DFT-r2SCAN predicts that Ag2Zn2SiO5 (#1) has a theoretical minimum vertical gap between the valence and conduction bands of 1.37 eV.